DFT results

## (001) FeTi₂S₂Se₂ surface (space group C2/m), 15.7 Å film
GGA-PBEsol results
remark: doubtful
work function φ: 4.83 eV

## HfVO4 (space group P21/c)
PET-OMat-S (machine-learned potential) results
remark: without LO-TO splitting
highest optical phonon frequency at Γ: 767 cm^-1

## Sn₂S₃Te (space group Ima2), Bi_Sn center (next to 4 S and 2 Te), 12.5% Bi
GGA-PBEsol results
lattice constant a: 7.496 Å
b-axis length: 10.91 Å
c: 7.465 Å
⟨d_NN⟩ (dopant site, 6-fold coordination): 2.875 Å
ΔV_atom/V_atom: 1.213 %

## NbWAlC (space group P-6m2), N_C center, 1 in 8
GGA-PBE results
energy of substitution: -0.04 eV